- ZrSnS₂Se₂ in Pm, 2D sheet, number of layers: 2: HSE03 (remark: doubtful: the gap is so narrow that the bands may be crossed or inverted) calculated lowest direct band-gap energy E_dir 0.861 eV
- (110)-oriented monoclinic cobalt monogermanide surface, film 10.7 angstroms in thickness: r²SCAN (remark: doubtful: it includes the strain energy of another functional's geometry) surface formation energy 1.71 J m⁻²
- WMoO6 in Pmn21, sheet, 1 layer: r2SCAN0 calculated bandgap 3.32 eV
- orthorhombic zinc germanium nitride: GLLB-SC calculated lowest direct band-gap energy E_dir 2.697 eV; vs observed: band gap = 3.2 eV